{"compound": "rhombohedral La₂MgTe₄", "space_group": "R-3m, rhombohedral", "method": "DFT (LDA)", "calculated minimum direct band gap [eV]": 1.683}